First-principles data

SSe5Sn2Ta in P3m1, No. 156, Pb_Sn defect (next to 6 Se), 1 in 8 by rVV10 => energy of substitution 1.0 eV
N3Zr4 in P-1, No. 2, Hf_Zr defect (5-fold site), 1 in 16 by DFT-r2SCAN => average DOS within approximately ±0.4 eV of the Fermi level 0.364 states/eV per atom
BiIn3Te6 in P21/m, No. 11, two-dimensional crystal, 2 layers by r2SCAN+D3(BJ) => CBM depth below vacuum 4.4 eV
(010)-oriented Mo3V surface in Immm, No. 71, 4.4 Å film by DFT (LDA) => work function Φ 5.0 eV
(11-20)-oriented CsLaTe2 surface in R-3m, No. 166, 4.7 Å film by DFT-PBEsol => γ_surf 0.4 J/m2
(10-10)-oriented FeMnSi surface in P-62m, No. 189, 16.4 Å film by HSEsol (remark: doubtful) => work function Φ 4.4 eV
Al4CuMo in I4/mmm, No. 139, Ge_Al defect, 1 in 16 by MACE-MPA-0 (machine-learned potential) => energy of substitution 0.3 eV
(010)-oriented Cu5Pd6Ta surface in Cmmm, No. 65, 11.8 Å film by DFT-PBEsol => work function Φ 4.7 eV
(100)-oriented Sc2Zn surface in I4/mmm, No. 139, 8.1 Å film by DFT-r2SCAN => work function Φ 3.3 eV
Hg2ZnTe3 in Cc, (010) surface, 13.5 Å film by DFT-r2SCAN => ionization potential 5.1 eV
GeSi2Sr3Zn3 in R32, No. 155 by DFT-HSE06 => V/N 25 Å3/atom
gamma-H2V in Fm-3m, No. 225, Sn_V defect, 1 in 16 by PET-OMat-S (machine-learned potential) => energy of substitution 4.2 eV